First-principles data

fluorinated monoclinic ZrO2(-111) surface at a F coverage of 18.0 nm⁻², reaction Zr(CH3)* + F* + CH4(g) → Zr(CH3)2* + HF(g) at a top Zr atom (originally bonded to 6 F; already out on the surface, 6.4 Å from its lattice site), in a rebuilt form of the surface, 1.33 nm² cell by RPBE//r2SCAN+rVV10 (remark: not checked against measurements; includes a rearrangement of the surface; the surface has many rebuilt forms, and lower ones may exist; the surface is metastable, as it has a lower form) -> reaction energy ΔE for taking up the ligand 1.70 eV